Simulation summary

Within r²SCAN, the crystalline W₃Al–a-Al₂O₃ interface, interfacial oxygen 4.5 nm⁻² (remark: a learned potential made the glass; this method failed its lab check) is found to have an effective workfunction Φ_eff of 4.551 eV.
the Ta₃Ti–a-Al₂O₃ interface was studied in r²SCAN (remark: a learned potential made the glass; this method failed a lab check: effective work function on HfO₂), where its effective workfunction Φ_eff equals 3.816 eV.
Within r²SCAN, the crystalline V₃HfN₄–a-HfSiO₄ interface (remark: a learned potential made the glass; this method failed its lab check) is found to have an effective workfunction Φ_eff of 4.010 eV.
Within r²SCAN, the crystalline HfTaC₂–a-ZrO₂ interface, interfacial oxygen 4.5 nm⁻² (remark: a learned potential made the glass; this method failed its lab check) is found to have an effective workfunction Φ_eff of 3.453 eV.
the crystalline Sc–a-ZrO₂ interface was studied in r²SCAN (remark: a learned potential made the glass; this method failed its lab check), where its effective workfunction Φ_eff equals 3.345 eV.
the crystalline MoTi–a-HfO₂ interface, interfacial oxygen 2 nm⁻² was studied in r²SCAN (remark: a learned potential made the glass; this method failed its lab check), where its effective workfunction Φ_eff equals 3.795 eV.
Within r²SCAN, crystalline NbRu on amorphous Al2O3 with 4.5 O/nm² between them (remark: a learned potential made the glass; this method failed its lab check) is found to have an effective workfunction Φ_eff of 4.634 eV.
the crystalline AlW–a-ZrO₂ interface was studied in r²SCAN (remark: a learned potential made the glass; this method failed its lab check), where its effective workfunction Φ_eff equals 3.733 eV.
the crystalline Ir–a-ZrO₂ interface, interfacial oxygen 4.5 nm⁻² was studied in r²SCAN (remark: a learned potential made the glass; this method failed its lab check), where its effective workfunction Φ_eff equals 5.472 eV.
the crystalline PdRu–a-HfSiO₄ interface, interfacial oxygen 4.5 nm⁻² was studied in r²SCAN (remark: a learned potential made the glass; this method failed its lab check), where its effective workfunction Φ_eff equals 5.750 eV.
the largely disordered HfLa–a-ZrO₂ interface, interfacial oxygen 4.5 nm⁻² was studied in r²SCAN (remark: a learned potential made the glass; this method failed its lab check), where its effective workfunction Φ_eff equals 3.494 eV.
Within r²SCAN, the largely disordered La–a-HfO₂ interface (remark: a learned potential made the glass; this method failed its lab check) is found to have an effective workfunction Φ_eff of 3.403 eV.